Q: What does r²SCANh give for cubic Zn$_{12}$Mg$_3$GeSe$_{16}$ (space group I-43m, #217)?
A: The net magnetic moment μ is 0.0 μ_B/atom.

Task: estimate the r2SCAN result for the (101) face of triclinic SrMo$_4$Re$_2$Se$_8$ (strontium molybdenum rhenium selenide) (space group P-1, #2).
Answer: surface energy γ 0.5 J/m^2

Q: What does HSE06 give for monoclinic Bi$_2$O$_6$S (space group C2/c, #15)?
A: The theoretical smallest direct gap is 4.34 eV.

Q: What does r²SCANh give for TlAg6Cu6Al11S24 (space group P1)?
A: The net magnetic moment μ is 0.0 μ_B/atom.

Task: estimate the HSE06 result for orthorhombic Ca$_5$MgSnO$_8$ (calcium magnesium tin oxide) (space group Immm, #71).
Answer: theoretical E$_g$ 5.0 eV

Task: estimate the r²SCAN+rVV10 result for triclinic Zn$_{11}$PbTe$_8$Se$_4$ (space group P1, #1).
Answer: volume 27 Å3/atom

Q: What does r²SCAN+rVV10 give for tetragonal Cs-Au-Tl-In compound Cs$_2$AuTl$_2$In$_4$ (space group I4/mmm, #139)?
A: The shear modulus G is 10 GPa and the Young's modulus (Y) is 25 GPa.

Q: What does DD-RSH-CAM with spin-orbit coupling give for SrGa4Se7 (space group Pmn21)?
A: The theoretical energy by which the lowest direct gap exceeds the band gap with the DD-RSH-CAM functional is 0.00 eV.